Calculated properties

Crystal; Symmetry; System; Method; Remark; Result; expt.
CaAl2O4; No. 11; zirconium incorporated on the aluminum sublattice (site 2 of 2), 1-in-8 replacement; r²SCAN; doubtful: differences from other cells or methods may come from unequal k-meshes, smearings or other settings; largest spin moment on one atom 0.327 μB; -
Sr2FePbO6; No. 14; neutral hydrogen interstitial, 40-atom supercell, referenced to the pure elements; r2SCAN+rVV10; "not the ground state; doubtful: it includes the strain energy of another functional's geometry"; formation energy -0.76 eV; -
YIr2O6; No. 162; (11-20) face, 7.8 Å thick film; HSE; "not the ground state; doubtful: the cells may differ in a second way, such as a distortion that only some of them made, so their differences needn't come from the stated change"; magnetic moment 0.11 μB/atom; -
zinc-blende CdTe; F-43m; Sr substituting for Cd, 1 in 16; r2SCAN-L; -; "computed widest gap near the Fermi level 1.226 eV; computed gap between filled and empty levels 1.226 eV"; undoped CdTe (zinc blende, F-43m): band gap = 1.5 eV
Zr3As2; -; (001) film, ca. 10 Å thick, outermost zirconium exchanged for hafnium; r²SCAN; -; work function 4.05 eV; -
Mg3Y2Cu; P63/mmc; -; r²SCAN; -; "lattice constant a 5.889 Å; lattice constant c 9.297 Å; density 3.738 g/cm³; mean distance to the nearest neighbour 3.024 Å; shortest distance between two atoms 2.860 Å"; -
In3GaAs4; No. 156; neutral gallium on the indium site (site 2 of 3), simulation box of 32 atoms; r²SCAN; -; "mean outward shift of the defect site's first shell of neighbours -0.125 Å; largest shift of a host atom 0.132 Å"; -
GdRhSi; Pnma; -; GGA-PBEsol; -; formation energy -1.06 eV/atom; -
PuCl3; No. 176; -; GGA-PBEsol; -; largest spin moment on one atom 4.740 μB; -
CuV2O6; No. 2; -; GGA-PBEsol; -; formation energy -1.98 eV/atom; -
RhAl3; No. 194; (0001) face, 15.5 Å thick film; rev-vdW-DF2; -; density of states within about 0.2 eV of the Fermi level 0.477 states/eV per atom; -
Be2GeSiAs2P2; No. 1; -; SCAN0; -; computed band gap 2.17 eV; -